Computed values

crystal & symmetry & case & method & remark & result \\
\hline
zinc-blende GaAs & - & Cl_i center, in the lowest-energy configuration along its migration path & DFT (r2SCAN) & this method missed its lab check & triply degenerate eigenvalue of the elastic dipole tensor (q = -1, EF = Ev, > 0 for dilatation of the crystal) 11.9 eV \\
zinc-blende InP & F-43m, cubic & In_P center, ground-state structure at each charge state q & DD-r2SCAN & - & triply degenerate eigenvalue of the elastic dipole tensor (q = +1, EF = Ev, > 0 for dilatation of the crystal) 8.9 eV \\